DFT results

| compound | functional | result |
|---|---|---|
| CaF2 (110) deposited on CaCN2 (01-12) | r2SCAN+rVV10 with HSE06 band edges | barrier height for holes going from CaF2 to CaCN2 -4.78 eV; barrier height for electrons going from CaCN2 to CaF2 -0.143 eV |
| KCl (100) deposited on HfGeO4 (001) | r2SCAN+rVV10 with HSE06 band edges | barrier height for holes going from KCl to HfGeO4 0.799 eV; barrier height for electrons going from HfGeO4 to KCl 1.15 eV |